Ta$_4$GeSi [P4/mcc, #124] / r²SCAN / colour CIELAB (L*): 77 / colour CIELAB (a*): -1 / colour CIELAB (b*): 0.00 / colour CIELAB (C*): 1
Ca$_3$Ag$_2$In$_9$ [Immm, #71] / r²SCAN / colour CIELAB (L*): 84 / colour CIELAB (a*): 0.00 / colour CIELAB (b*): -1 / colour CIELAB (C*): 1
La$_2$YIr$_9$ [R$\bar{3}$m, #166] / r²SCAN / colour CIELAB (L*): 82 / colour CIELAB (a*): 2 / colour CIELAB (b*): 1 / colour CIELAB (C*): 2
MgRuZn [Imma, #74] / r²SCAN / colour CIELAB (L*): 80 / colour CIELAB (a*): -3 / colour CIELAB (b*): 6 / colour CIELAB (C*): 7
Y$_3$ScIn$_4$ [P4/mmm, #123] / r²SCAN / colour CIELAB (L*): 81 / colour CIELAB (a*): 0.00 / colour CIELAB (b*): -1 / colour CIELAB (C*): 1
Pd$_7$AgP$_2$ [I4/mmm, #139] / r²SCAN / colour CIELAB (L*): 76 / colour CIELAB (a*): 3 / colour CIELAB (b*): 2 / colour CIELAB (C*): 4
Ba$_2$PaZrO$_6$ [P4/mmm, #123] / r²SCAN / colour CIELAB (L*): 40 / colour CIELAB (a*): -1 / colour CIELAB (b*): -3 / colour CIELAB (C*): 3
TaCoAl$_2$ [P4/mmm, #123] / r²SCAN / colour CIELAB (L*): 76 / colour CIELAB (a*): 2 / colour CIELAB (b*): 1 / colour CIELAB (C*): 2